At the r²SCAN on HSE06 geometries level, F on O's site next to La on Zr's site in HfZrO4 (space group Pc) (polar orthorhombic phase, Hf and Zr in alternate (001) planes, charge +1, spin 1/2, on the O site with 2 Hf and 1 Zr at a mean 2.11 Å, about C1 symmetry, nucleus: Zr with 7 O at 2.02 to 2.29 Å, 2.12 Å from the atom with the most spin) (remark: a lower, rearranged state exists; the isotropic part lacks core polarization; in a test radical the isotropic part was over 25% off the all-electron value) shows a b(⁹¹Zr) (axial hf coupling, A∥ = a + 2b) of -0.84 MHz.
At the PBEsol on r²SCAN geometries level, an Nb atom occupying an Ta site in amorphous Ni50Ta50 (averaged over sites) (remark: not checked against measurements; a learned potential made the glass; only 1 site gave a value; sites were chosen for an easy hop of the host's atom) shows a binding energy to a neighboring Ta vacancy (positive = attractive) of -0.07 eV and an E_m (hop into adjacent Ta vacancy) of 0.03 eV.
At the r2SCAN level, the recoil ejection of Cl from the surface of rearranged form of amorphous Al2O3 with OH, then modified (added HCl: 3.6 per nm²) (kick along the outward normal to the Cl atom, which has no covalent bonds to the surface and is outermost, 1.11 nm² cell at 0 K) (remark: a learned potential made the glass) shows a Cl-H distance at its nearest contact with the surface (before the kick) of 1.91 Å and a pre-kick Bader charge of the kicked Cl of -0.72 e.
According to harmonic transition-state theory on rev-vdW-DF2, dissociation of adsorbed ZrHBr3 into ZrBr3* and H* on Al-terminated ZrAl3(110) (D0₂₃ structure) (remark: this method missed its lab check on barriers) has a base-10 logarithm of the forward reaction rate constant in s⁻¹ at 200 °C of 6.7, a base-10 logarithm of the forward reaction rate constant in s⁻¹ at 300 °C of 7.9, a base-10 logarithm of the forward reaction rate constant in s⁻¹ at 400 °C of 8.8 and a log10 of the reverse rate coefficient in s⁻¹ per surface site at 300 °C, for unit coverages of the reacting species of 11.9.
According to r²SCAN on HSE06 geometries, Ge on Zr's site next to Ti on Zr's site in monoclinic ZrO2 (space group P21/c) (charge +1, spin 1/2, about C1 symmetry, nucleus: Ti with 7 O at 1.84 to 2.44 Å, part of the defect, 2.02 Å from the atom with the most spin) (remark: transition-metal guests' couplings missed their lab check; a lower, rearranged state exists; in a test radical the isotropic part was over 25% off the all-electron value) has an isotropic HFCC of titanium-47 of 5.60 MHz and an axial component of the ⁴⁷Ti hyperfine tensor, (A∥ − a_iso)/2 of -0.28 MHz.
At the r2SCAN level, a Zn atom (neighbours O at 1.96, 2.11, 2.15, 2.18 and 2.18 Å; nearest metal Ga at 2.84 Å; 2.64 Å from the defect) at interstitial H (charge +1; as a hydroxyl; nearest metals Zn at 2.4 Å, Ga at 2.4 Å, In at 2.4 Å, Zn at 2.6 Å and In at 2.7 Å) in amorphous 2:1:3 indium-gallium-zinc oxide (remark: not checked against measurements; a learned potential made the glass; includes a lasting rearrangement of the glass; without the cell's charged background, about 0.2 eV higher per unit of positive charge; with the core hole its sign may differ) shows a Zn 1s binding energy shift in the initial-state approximation, relative to the Zn mean in the pristine film of 0.26 eV and a Zn 1s binding energy shift without final-state effects, relative to the same atom in the absence of the defect of 0.50 eV.
According to rev-vdW-DF2, an ordered monolayer of the thiol C12H26S (R-SH → RS* + ½ H2, R = dodecyl) on clean nickel (111) surface (remark: not checked against measurements; a small difference, which magnifies errors; at one density or more, not fully relaxed) has a reaction energy per additional molecule as coverage goes from 4.81 to 5.50 nm⁻² (negative if favourable) of -2.8 eV.
At the r²SCAN on HSE06 geometries level, Rh on Si's site in 4H-SiC (space group P63mc) (4H polytype, charge -2, spin 3/2, on the hexagonal site of Si, about C3v symmetry, nucleus: Si with 4 C at 1.82 to 1.90 Å, 3.07 Å from the atom with the most spin, mean of 6 alike) shows an atomic spin population (Voronoi partitioning) of 0.036 electrons.
According to HSE06, polar orthorhombic (Pca21) Hf0.5Zr0.5O2 with Al on 6.25% of the cation sites, Ti on 3.12% of the cation sites and compensating vacancies on 1.56% of the O sites (stress-free, one quasi-random Zr15Hf14Al2TiO63 cell) has an ε_r^S (static, mean) of 26.4, a static dielectric constant along the long a axis at fixed strain of 20.0, a b-axis static k value at fixed strain of 27.6 and a polar-axis (c) static dielectric constant, strain-clamped of 31.5.
According to r2SCAN, an O atom (bonded to 3 In and 1 Zn at 1.89 to 2.41 Å) in amorphous In-Ga-Zn oxide (In:Ga:Zn = 3:2:1) (defect-free, quenched sample 8) (remark: such values missed their lab check; a learned potential made the glass) has a C_Q(¹⁷O) of 2.43 MHz and an EFG tensor asymmetry of 0.12.
At the TASK level, SiO2/Ge(001) interface with a nearby oxygen vacancy (d = 5.3 Å from interface 2 into a-SiO2, local coordination 2 × Si) (remark: one site in one model; shallow levels aren't counted) shows a thermodynamically stable charge state across the entire band gap of Ge of 0.00 e.
At the r²SCAN-D4/SMD//B3LYP-D4 level, the aqueous cleavage of the Si-O bond of Si(OSiH3)3-OH (a cluster model of SiO2) by OH⁻ with N(CH3)4⁺ (extra explicit H2O: 3, etchant: 1 mol/L, preassociated, mechanism: associative) (remark: this method missed its lab check) shows a relative Gibbs energy of the pre-reactive complex (25 °C, separated reactants as zero) of -26.0 kJ mol⁻¹, a ΔG at 25 °C from the separated reactants to the first transition state (Si–O bond formation with hydrogen transfer) of 39.8 kJ mol⁻¹, a ΔG(INT) vs. separated reactants (adduct, 25 °C) of -7.6 kJ mol⁻¹, a ΔG‡ of the second TS (Si–O scission with H transfer, 25 °C) measured from the separated reactants of 38.0 kJ mol⁻¹ and a relative Gibbs energy of the post-reaction complex (25 °C, separated reactants as zero) of -26.5 kJ mol⁻¹.
At the r2SCAN level, an O atom (neighbours Zn at 1.89 Å (which has 4 O), In at 2.06 Å (4 O), In at 2.30 Å (6 O), Zn at 2.43 Å (5 O)) in amorphous In-Zn oxide (In:Zn = 1:3) (defect-free, quenched sample 7) (remark: not checked against measurements; a learned potential made the glass) shows an O 1s binding energy shift in the initial-state approximation, relative to the O mean in the pristine film of 0.08 eV.
At the transition-state theory on RPBE//r²SCAN+rVV10 level, the reaction AlCl3 → AlCl2* + Cl* (dissociative adsorption) on bare wurtzite ZnO(10-10) (cell area 1.34 nm²) (remark: r2SCAN+rVV10 missed its lab check on barriers) shows a log10 surface reaction rate constant (s⁻¹, from the adsorbed state, 100 °C) of 10.4, a log10 surface reaction rate constant (s⁻¹, from the adsorbed state, 200 °C) of 10.9, a log10 surface reaction rate constant (s⁻¹, from the adsorbed state, 300 °C) of 11.3 and a log10 surface reaction rate constant (s⁻¹, from the adsorbed state, 400 °C) of 11.5.
According to harmonic transition-state theory on RPBE//rev-vdW-DF2, the reaction Ru(C2H5)Cp(CO)2* → Ru(C2H5)Cp(CO)* + CO* on Ru(0001) precovered with 5.0 O per nm² (1.59 nm² cell) (remark: may be too fast, as any rise to the separated fragments isn't counted) has a log₁₀ of the reaction probability per gas-surface collision at 300 °C, without blocking by the layer of -9.7.
According to r²SCAN+rVV10, the band of the bend of OH bonded to two Hf (the 3rd highest in wavenumber of 3 such; 4 modes per cell) on hydroxylated (001) surface of monoclinic HfO2 with 7.6 bridging OH groups per nm² (1.1 nm² surface cell) (remark: not checked against measurements; less sure, as it couples to atoms that were held) has an IR intensity per cell with the field normal to the surface of 82 km/mol.
At the harmonic transition-state theory on r²SCAN+rVV10//rev-vdW-DF2 level, N2H4* decomposition to 2 NH2* on the (111) surface of iridium already carrying 1.9 cyclopentadienyl (Cp) groups per square nanometer (supercell area of 1.61 nm²) (remark: the same calculation in rev-vdW-DF2 missed its lab check on clean surfaces' barriers; the layer has a lower arrangement that the search missed) shows a base-10 logarithm of the forward reaction rate constant in s⁻¹ at 200 °C of 8.3, a base-10 logarithm of the forward reaction rate constant in s⁻¹ at 300 °C of 8.9 and a base-10 logarithm of the forward reaction rate constant in s⁻¹ at 400 °C of 9.4.
At the r²SCAN+rVV10 level, the etch step ClF3(g) → ClF (near the surface, with no covalent bond to it) + F (held as an anion, near the surface but with no covalent bond to it) + F (on the site's own Si), with the surface's Si-Si parted (the first reaction of ClF3 near the Si-Si dimer bond of (*Si)2(*SiCl)SiCl) on (100) silicon with a 2×1 dimer reconstruction and every dimer atom singly Cl-terminated (cell area 1.18 nm²) (remark: the path was followed in a higher electronic state) shows a zero-point term in the energy of reaction, referenced to the separated reactants of -0.04 eV.
According to HSE06, a normal Si-Si bond with an extra H atom near the interface of SiO2 on the (001) face of Si0.75Ge0.25 strained to Si (Si0.75Ge0.25 side of interface 1, d = 1.6 Å) (remark: one site in one model; its depth differs with its charge; not checked against measurements) has a binding energy (positive if bound) relative to interstitial H 8.3 Å into the Si0.75Ge0.25, Fermi level at the CBM of Si0.75Ge0.25 of 0.13 eV.
At the PBEsol on r²SCAN geometries level, Cd on Si's site in Ti5Si3 (space group P63/mcm) (remark: not checked against measurements) shows a Cd impurity formation energy, referenced to bulk Cd and bulk Si of 3.01 eV.
According to r²SCAN+rVV10, the reaction Sn-O-H* + ZrCl4 → Sn-O-ZrCl3* + HCl (next cycle's ligand exchange; following O-H* + SnCl4 → O-SnCl3* + HCl and then O-SnCl3* + H2O → O-SnCl2(OH)* + HCl and then O-SnCl2(OH)* + H2O → O-SnCl(OH)2* + HCl and then O-SnCl(OH)2* + H2O → O-Sn(OH)3* + HCl; the grafted Sn is bonded to one O and one OH of the surface) on hydroxylated α-cristobalite SiO2(101) (single silanols, 4.9 OH/nm²) (cell area 1.63 nm²) (remark: the starting surface has a lower form) has a change in zero-point energy from the adsorbed initial state to the transition state of -0.12 eV, a ΔZPE (separated reactants → transition state) of -0.08 eV and a zero-point energy correction to the reaction energy (separated reactants to separated products) of -0.12 eV.
At the harmonic transition-state theory on RPBE//rev-vdW-DF2 level, the reaction Rh(acac)(CO)2* → Rh(acac)(CO)* + CO* on Rh(111) precovered with 7.6 CO per nm² (1.57 nm² cell, acac: acetylacetonate) (remark: may be too fast, as any rise to the separated fragments isn't counted) shows a log₁₀ of the reaction probability per gas-surface collision at 300 °C, without blocking by the layer of -12.4.
At the r²SCAN+rVV10 level, hydroxylated MgO(111), with 13.1 bridging OH per nm², after replacing 13.1 OH per nm² by Br (0.92 nm² cell) (remark: a rebuilt layer, which a real surface needn't reach; from a provisional projection) shows a mean ICOHP in the starting surface of the magnesium–oxygen back bonds that remain intact, surface Mg subsequently bonded to 3 added Br of -1.35 eV and a mean ICOHP of the intact Mg–O back bonds after modification, for surface Mg bonded to 3 added Br of -1.47 eV.
At the optB86b-vdW on r²SCAN geometries level, Au migration by the vacancy mechanism in Nb4N3 (space group I4/mmm) (on Nb's site, paired with a vacancy of Nb) (remark: not checked against measurements; a lower resting form in this method isn't counted) shows a vacancy–solute binding energy, positive for attraction of 0.73 eV.
According to optB88-vdW on rev-vdW-DF2 geometries, an ordered monolayer of the carboxylic acid C7H5F9O2 (R-COOH → RCOO* + ½ H2, R = 1H,1H,2H,2H-perfluorohexyl) on clean copper (100) surface (2.63 molecules/nm², 1 per cell) (remark: this kind of calculation missed its lab check; such changes were mostly too negative; noisy by about 0.05 eV) has a coating-induced work function change of 0.10 eV.
According to r²SCAN+rVV10 with HSE06 band edges, Sb replacing Se (Sb_Se) in rhombohedral Bi2Se3 (Wyckoff 6c, CN = 3 (Bi), d_avg = 2.85 Å, μ_i = μ_i(elemental phase)) (remark: not checked against measurements) has a formation energy (E_F = E_g/2) of 1.37 eV and a ground-state defect charge for E_F − E_V = E_g/2 of -1 e.
According to r²SCAN on r²SCAN+rVV10 geometries, a C atom (in C4F6; bonded to 2 C and F) of reacted hexafluorobutadiene (inserted into a surface Ge-Si bond) on dimer-reconstructed Si0.5Ge0.5(100) bearing OH on Si and H on Ge in all dimers, in an alternating left-right pattern along the row (adsorbate coverage of 0.82 per nm²) (remark: one random arrangement of the alloy; other products may be lower; less sure, as electrons probably drifted into a level that the hole pulls down) has a q_Bader(C) with the core hole (hole charge included) of -0.52 e and a Bader electron gain ΔN of the adsorbate in response to core ionization (overestimates the transferred charge) of 0.31.
According to HISS, an O vacancy near the interface of GeO2 on Ge(110) (0.3 Å into the amorphous GeO2 from interface 1, at a site bonded to 2 Ge) (remark: one site in one model; one charge is only metastable; a charge may be bound only by the small cell; the same calculation in HSE06 missed its lab check) has a 0/-2 trap level above the germanium valence band edge of 1.39 eV.
At the r²SCAN+rVV10 level, one Kr atom in amorphous LaAlO3 (at one cell's lowest site, centred 2.52 Å from the nearest atom of the undisturbed glass, closest contact Kr to O 2.76 Å, at rest) (remark: a learned potential made the glass) shows a maximum guest harmonic frequency in the frozen-host approximation of 160 cm-1, a harmonic wavenumber ν̃ of the 2nd highest guest mode in a rigid glass matrix of 110 cm-1 and a 3rd highest harmonic vibrational wavenumber of the guest in the rigid glass of 110 cm-1.
At the PBEsol on rescaled r²SCAN geometries (VASP) level, interstitial Na at the intrinsic stacking fault on (111) in AlSb (space group F-43m) (charge +1, relative to its lowest site in the bulk on the polar fault's lower-energy side) (remark: not checked against measurements; uncertain by about 0.005 eV from the potential step across the fault) shows a site energy at 1.7 Å from the fault center toward the cation face, next to 3 Al and 3 Sb of -0.298 eV.
At the HSE06 on r²SCAN geometries level, a Zn atom (bonded to 5 O at 1.96 to 2.33 Å) in amorphous 1:2:1 indium-gallium-zinc oxide (quenched structure 6, no defects) (remark: such values missed their lab check; a learned potential made the glass) shows a ⁶⁷Zn quadrupolar coupling constant C_Q of 10.0 MHz.
At the PBEsol on HSE06 geometries level, Os replacing Ti (Os_Ti) in tetragonal SrTiO3 (charge 0, spin 1, about C1 symmetry, nucleus: O with 1 Os at 1.93 Å, 1 Ti at 2.04 Å and 2 Sr at 2.68 Å, 1.93 Å from the atom with the most spin) (remark: some of the distortion may be the host's own) shows a ¹⁷O A_iso of -1.26 MHz, a uniaxial hyperfine constant b of the oxygen-17 nucleus (A∥ = a + 2b) of 6.87 MHz, a ¹⁷O quadrupole coupling constant of -2.84 MHz and an atomic spin population (Voronoi partitioning) of 0.190 electrons.